* Si₃Ge:Ti (P-4m2, [Ti] = 7.5×10²⁰ cm⁻³, 2.08% of Si sites), ordered alloy, periodic array of neutral dopants, site beside 2 Si and 2 Ge, at the undoped r2SCAN lattice, no spin-orbit coupling: TASK on r2SCAN geometries (remark: not checked against measurements) center of the conduction-band Ti d level relative to the valence band edge 1.51 eV, onset of the Ti d band within the conduction band, measured from the valence band top 0.96 eV, upper edge of the titanium d resonance in the conduction band with respect to the valence-band maximum 2.64 eV, degree of filling of the Ti d-derived band lying in the conduction band 0.0 %, projection of the conduction-band Ti d level onto the Ti atom 55 %
* corundum (Al₂O₃), Zn(Al)-Zn(Al), most favourable atomic arrangement for each defect charge: DD-r2SCAN (remark: the supercell may bias an open shell's anisotropy; not checked against measurements) P_min (q = 0), lowest principal value of the elastic dipole tensor P_ij (P > 0 for expansion) 12.5 eV, intermediate eigenvalue of the elastic dipole tensor in charge state 0 (positive for lattice expansion) 20.9 eV, largest eigenvalue of the defect force-dipole tensor at charge 0 (positive when the defect expands the lattice) 24.2 eV
* hydroxylated anatase TiO2(001), with 4.7 terminal OH per nm², O atom (bonded to Mo) of intact adsorbed MoO2Cl2, coverage 0.78 per nm²: PBEsol ΔSCF on r2SCAN+rVV10 geometries (remark: its lab check passed, but had no case like this; the real surface's full reconstruction is left out) binding energy E_b of the oxygen 1s level with respect to the vacuum level of the surface without adsorbates (calibrated to one measured line) 537.10 eV, O 1s CLS relative to the substrate component 1.42 eV
* VN (P-6m2), Rhᵢ: r2SCAN Rh Bader charge -0.20 e, magnetic moment on the Rh atom 0 μ_B, Ω_rel 23.8 Å³, shortest rhodium-nitrogen distance 1.84 Å, shortest rhodium-vanadium distance 2.17 Å
* pristine iridium (111) substrate, surface Ir atom (bonded to 9 Ir, and to O of the adsorbate; 0.1 Å above the adsorbate-free surface's top heavy atom; one of 3 alike) beside the adsorbed product of the step OMe* → O* + CH3* (earlier: OMe is adsorbed alone), adsorption density 0.98 nm⁻²: RPBE ΔSCF on r2SCAN+rVV10 geometries (remark: the product may have lower forms) Ir 4f7/2 core-level binding energy (CLBE, Fermi-level reference, aligned to one measured peak) 60.58 eV, Ir 4f7/2 CLS relative to the substrate component -0.23 eV
* W at the Ir(111)/TaN(0001) coincidence interface with Ta-terminated WC-type TaN, one impurity atom per 1.02 nm², near-coincidence match of 16:13 surface cells, in-plane rotation 13.9°, misfit accommodated by straining TaN 2.7% and 2.7%: r2SCAN (remark: this method missed its lab check; an idealized interface, with no sites tried inside the TaN; the host has moments that may be an artifact; the conductor would break within itself first) Rice-Wang embrittlement energy per solute atom, signed negative for embrittlers and positive for cohesion enhancers, solute ending up on the Ir fracture surface -0.39 eV, ΔW_sep per unit area, solute staying with the Ir slab on separation -0.06 J/m2
* SiO₂ on Si₀.₅Ge₀.₅(001) biaxially strained to the Si lattice constant, O atom (bonded to 2 Si at 1.65 Å with an angle of 127°; 2.5 Å from the defect's centre; 1.4 Å into the Si0.5Ge0.5 from the interface) at interstitial H (charge 0; spin moment 1 μB; 0.6 Å into the amorphous SiO2 from the interface) in a stack: PBEsol ΔSCF on HSE06 geometries (remark: atoms' shifts narrowly missed their lab check; one small model of the interface; the alloy is an ordered stand-in; includes a wider rearrangement of the stack; includes this model's interface dipole) initial-state (IS) core-level shift ΔE_IS of O 1s, with the mean binding energy inside the defect-free amorphous SiO₂ taken as zero 0.17 eV, total minus initial-state O 1s BE shift, both measured from the mean line inside the amorphous SiO₂ with the defect absent -1.48 eV
* gas-phase oxidative addition WCp2 + HBr → WHCp2Br: transition-state theory with Eckart tunneling on r2SCAN-D4//ωB97X-D3(BJ) (remark: the same calculation in ωB97M-V missed its lab check on rates; needs a change of spin, so may be far slower; may be far slower at low pressure; a path in another spin may be far faster; strong spin-orbit coupling is left out) log10 of the singlet-channel high-pressure limiting rate coefficient in cm³ molecule⁻¹ s⁻¹ at 100 °C -17.2, log10 of the singlet-channel high-pressure limiting rate coefficient in cm³ molecule⁻¹ s⁻¹ at 200 °C -16.4, log10 of the singlet-channel high-pressure limiting rate coefficient in cm³ molecule⁻¹ s⁻¹ at 300 °C -15.9, log10 of the singlet-channel high-pressure limiting rate coefficient in cm³ molecule⁻¹ s⁻¹ at 400 °C -15.4
* pristine Si(100) in the p(2×2) asymmetric-dimer structure, one impact of a neutral 25 eV Br atom, launched straight down at a 0 K slab, toward a spot 0.1 Å from the highest Si atom, on a line 0.10 Å from a top Si and 1.82 Å from another Si 1.4 Å below the top, depths counted down from the highest host atom, negative values lying above it: r2SCAN molecular dynamics (remark: one trajectory, not a mean) projectile depth after 66.2 fs -0.20 Å, projectile depth after 102.8 fs 1.04 Å, projectile depth after 210.7 fs 1.85 Å, projectile depth after 314 fs 0.00 Å, projectile depth after 395 fs -0.91 Å
* A-La₂O₃, Ni(La), charge -1, spin 1, about C3v symmetry, nucleus: O with 5 La at 2.41 to 2.81 Å, 3.56 Å from the atom with the most spin, mean of 3 alike: DD-PBE0 on HSE06 geometries isotropic ¹⁷O HFCC -0.43 MHz, ¹⁷O dipolar hyperfine coupling T (A∥ = a_iso + 2T) -0.46 MHz, nuclear quadrupole coupling constant of ¹⁷O 1.39 MHz, Voronoi spin population of the atom 0.003 electrons
* zinc-blende ZnS (F-43m), interstitial O: DD-RSH-CAM nearest-neighbour distance d_NN of O (neighbour: S), charge +1 1.53 Å, nearest-neighbour distance d_NN of O (neighbour: S), charge 0 1.57 Å, nearest-neighbour distance d_NN of O (neighbour: Zn), charge -2 1.96 Å
* Ta (Im-3m), Co replacing Ta at the coherent twin interface with (112) twin plane, after a lateral shift from the ideal structure: r2SCAN magnetic moment of the cobalt atom on the lattice site closest to the fault 1.33 μ_B, magnetic moment of Co far from the fault 1.40 μ_B
* gas-phase dissociation dmap⁺ (rearranged) → (CH3)2NCH2CHO⁺ + CH3, parent molecule: 1-dimethylamino-2-propoxyl radical: ωB97M-V//ωB97X-D3(BJ) (remark: not checked against measurements) E_diss at 0 K 4.00 eV
* Al₇BN₈ (Cm), Cd(B), chemically ordered alloy: DD-RSH-CAM nearest-neighbour distance d_NN of Cd (neighbour: N), charge +1 2.12 Å, displacement of Cd from the lattice site in charge state +1 0.20 Å, nearest-neighbour distance d_NN of Cd (neighbour: N), charge 0 2.17 Å, displacement of Cd from the lattice site in charge state 0 0.19 Å, nearest-neighbour distance d_NN of Cd (neighbour: N), charge -1 2.19 Å, displacement of Cd from the lattice site in charge state -1 0.08 Å
* cubic BAs (F-43m), interstitial Pt: HSE06 (remark: a lower state may be missing; spin-orbit coupling matters here, and is left out; less sure for a partly filled d or f shell; this method missed its lab check) (+/0) CTL above the VBM 0.24 eV, (+/0) CTL below the CBM 1.59 eV
* Ge(111) surface with each topmost Ge atom bonded to one H atom, etch step (*Ge)GeF3 + HF(g) + HF(g) → *GeH + GeF4(g) + HF(g) (HF breaking the last Ge-Ge back bond, with a second HF as the proton's relay; once the site has reacted with 2 HF), cell area 1.25 nm²: r2SCAN+rVV10 (remark: may include the relief of strain in an etched pit; other bonds change too; the product probably lies well above its usual form) zero-point contribution to ΔE_rxn from separated reactants to separated products -0.03 eV